{"formula": "hexagonal Ir3Ni", "sg": "P-6m2", "case": "neutral point defect Ni_Ir (next to 9 Ir and 3 Ni), supercell of 36 atoms", "xc": "r²SCAN", "DOS near EF (about ±0.4 eV) [states/eV per atom]": 1.330}
{"formula": "tetragonal Zr2NbIn (110)", "sg": "P4/mmm", "case": "7.5 Å thick film", "xc": "r²SCAN", "DOS near EF (about ±0.2 eV) [states/eV per atom]": 1.126}
{"formula": "orthorhombic VMoRu6", "sg": "Amm2", "xc": "vdW-DF3-opt2", "DOS near EF (about ±0.4 eV) [states/eV per atom]": 1.120}
{"formula": "Hf3ZrCo2", "sg": "Pmc21", "xc": "PET-OMat-S (machine-learned potential)", "average volume per atom [A^3/atom]": 18.3}
{"formula": "InCrS3", "case": "isolated sheet", "xc": "WC", "maximum site-projected spin moment [μ_B]": 2.802}
{"formula": "hexagonal RhAl6Ge2 (10-10)", "sg": "P-62m", "case": "17.5 Å thick film", "xc": "r²SCAN+SOC", "workfunction [eV]": 3.87}
{"formula": "orthorhombic Cs2YbBr3Cl", "sg": "Immm", "xc": "DD-r²SCANH", "remark": "4f levels left out", "computed band-gap energy [eV]": 7.44}
{"formula": "rhombohedral Ir3Cu2 (10-11)", "sg": "R-3m", "case": "9.2 Å thick film", "xc": "r²SCAN", "DOS near EF (about ±0.2 eV) [states/eV per atom]": 1.089}
{"formula": "monoclinic ZnCdHgS3", "sg": "Cc", "xc": "r²SCAN", "vt (polycrystal) [km s⁻¹]": 1.934, "θD from the mean sound velocity [K]": 226.3}
{"formula": "hexagonal FrYPo2", "sg": "P6_3/mmc", "xc": "HSE06", "computed widest gap in the density of states around EF [eV]": 1.805, "computed E_LUMO − E_HOMO [eV]": 1.805}
{"formula": "TaSi6C7", "sg": "R3m", "xc": "mBEEF", "remark": "doubtful: the average over energy may be far from the value at the Fermi level itself, and can even change the other way", "DOS near EF (about ±0.4 eV) [states/eV per atom]": 0.139}
{"formula": "tetragonal VPtGa (110)", "sg": "I4mm", "case": "9.8 Å thick film", "xc": "r²SCAN+SOC", "DOS near EF (about ±0.2 eV) [states/eV per atom]": 0.682}
{"formula": "tetragonal Co2Cu2Al", "sg": "I4/mmm", "xc": "PET-OMat-S (machine-learned potential)", "average volume per atom [A^3/atom]": 11.5}
{"formula": "orthorhombic Zr4NiPd3Bi4", "sg": "Fmm2", "xc": "vdW-DF2", "remark": "doubtful: it includes the strain energy of another functional's geometry", "heat of formation [eV atom⁻¹]": -0.29}
{"formula": "orthorhombic MgPtPdAg", "sg": "Pmmm", "case": "neutral point defect Ag_Pt, supercell of 32 atoms", "xc": "r²SCAN", "average outward displacement of the defect's nearest neighbors [Å]": 0.025, "maximum atomic displacement in the host lattice [Å]": 0.068}
{"formula": "triclinic Rh2Pd13 (100)", "sg": "P-1", "case": "9.0 Å thick film", "xc": "PBEsol", "specific surface energy [J/m²]": 2.09}
{"formula": "tetragonal LaSc3Co4Ge2Si2", "sg": "I4mm", "xc": "r²SCAN", "crystal density [g/cm^3]": 5.796, "mean distance to the closest neighbouring atom [Å]": 2.477, "lattice parameter a [Å]": 5.450, "c-axis length [Å]": 13.72, "average distance from La to its 8 nearest neighbors [Å]": 3.039, "average distance from Sc to its 8 nearest neighbors [Å]": 2.772}
{"formula": "orthorhombic TaVGe", "sg": "Pnma", "xc": "r²SCAN", "DOS near EF (about ±0.4 eV) [states/eV per atom]": 0.420}
{"formula": "LuB2C", "sg": "Pbam", "case": "(010) surface, 13.5 Å film", "xc": "HSE06", "DOS near EF (about ±0.2 eV) [states/eV per atom]": 0.167}
{"formula": "MgScNiCu", "sg": "F-43m", "case": "neutral Cu vacancy, 32-atom cell, from the pure elements", "xc": "PET-OMat-S (machine-learned potential)", "defect formation energy [eV]": 0.59}
{"formula": "monoclinic Cu2CdGeSTe3 (010)", "sg": "Cm", "case": "8.4 Å thick film", "xc": "HSE06", "ionization energy [eV]": 5.57}
{"formula": "orthorhombic ordered Hg0.5Zn0.5S", "sg": "Pmn2_1", "xc": "LDA", "hole conductivity effective mass (directional harmonic mean) [mₑ]": 0.138}
{"formula": "La5Nb2O12", "sg": "C2/m", "xc": "PBEsol+DMFT", "highest long-lived on-site d-electron moment in the paramagnetic (PM) phase [μ_B]": 0.226, "largest instantaneous d-shell magnetic moment [μ_B]": 1.415, "quasiparticle mass enhancement": 1.378}
{"formula": "ZrSnSe4", "sg": "I-4", "case": "Sb substituting for Sn, 1 in 5", "xc": "r²SCAN+D3(BJ)-ATM", "total spin moment per cell [μ_B]": 0.993, "maximum site-projected spin moment [μ_B]": 0.099}